DFT results

Formula; System; Method; Remark; Result
O-covered Ir(111) (0.25 ML, fcc sites, 2×2); "N atom (bonded to 2 C and Zr; N-C 1.37 to 1.45 Å, N-Zr 2.15 Å; one of 2 alike) of intact adsorbed ZrCp(NMe2)3, coverage 0.98 per nm²"; PBEsol ΔSCF on r2SCAN+rVV10 geometries; not checked against measurements; core-level N 1s binding-energy shift (relative to N bonded to 2 C and Zr in gaseous ZrCp(NMe2)3, a mean over 3 such atoms, after adding the adsorbate-free surface's work function) 0.33 eV
SiO2 on (1-100) GaN; "N atom (bonded to 4 Ga at 1.95 to 1.97 Å; 3.2 Å from the defect's centre; 3.4 Å into the GaN from the interface) at an N vacancy (charge +1; 4.4 Å into the GaN from the interface) in a stack"; r2SCAN ΔSCF on HSE06 geometries; "atoms' shifts narrowly missed their lab check; one small model of the interface"; core-level N 1s binding-energy shift (relative to the same atom without the defect) 0.43 eV